DFT results

MgHfZn2 in Fm-3m, (110) surface, 9.1 Å film / PET-OMat-S (machine-learned potential) / surface energy per unit area: 1.10 J/m2